DFT results

When rhombohedral In3 Se4 (space group R-3m, rhombohedral) is calculated with LDA, the density of states within about 0.4 eV of the Fermi level is 0.203 states/eV per atom.

We ran GGA-PBEsol on a Mo_{Ir} center in trigonal Ge4 Ir1 (space group P3₁21, trigonal) (1 in every 6 substituted) and found that its density of states within about 0.4 eV of the Fermi level is 0.344 states/eV per atom.

When tetragonal Al1 Mg2 Rh4 Si1 (space group P4/mmm, tetragonal) is calculated with r2SCAN+D3(BJ)-ATM+SOC, the density of states within about 0.4 eV of the Fermi level is 0.177 states/eV per atom.

We ran r²SCAN on a neutral Ba interstitial in Ba2IrO6 (space group Fm-3m) (72-atom cell) and found that its density of states within about 0.4 eV of the Fermi level is 0.647 states/eV per atom.

When a V_{Si}⁰ center (site 1 of 8) in triclinic Ge3 Si8 Sn3 (space group P1, triclinic) (simulation box of 42 atoms) is calculated with vdW-DF-cx, the density of states within about 0.4 eV of the Fermi level is 0.157 states/eV per atom.

When trigonal Pt4 Se10 Ti1 (space group P-3m1, trigonal) is calculated with r2SCAN+D3(BJ)-ATM, the density of states within about 0.4 eV of the Fermi level is 0.222 states/eV per atom.

We ran TASK on Y2Pt2GaSn2 (space group P1) and found that its density of states within about 0.4 eV of the Fermi level is 0.334 states/eV per atom.

When hexagonal Hf3 Pb1 (space group P6₃/mmc, hexagonal) is calculated with WC, the density of states within about 0.4 eV of the Fermi level is 0.909 states/eV per atom.

We ran rSCAN on rhombohedral As1 Hf1 (space group R3m, rhombohedral) and found that its density of states within about 0.4 eV of the Fermi level is 0.266 states/eV per atom.

When a Pt_{Ir} center in tetragonal VIr (1 in every 16 substituted) is calculated with r²SCAN, the density of states within about 0.4 eV of the Fermi level is 0.978 states/eV per atom.

We ran HSE12s on orthorhombic Al1 La12 Lu2 O4 Y1 (space group Pmm2, orthorhombic) and found that its density of states within about 0.4 eV of the Fermi level is 0.758 states/eV per atom.

When a Zr_{Ti} center (site 4 of 4) in monoclinic Hf1 N6 Nb1 Ti4 (space group Pm, monoclinic) (1 in every 8 substituted) is calculated with HSE03, the density of states within about 0.4 eV of the Fermi level is 0.321 states/eV per atom.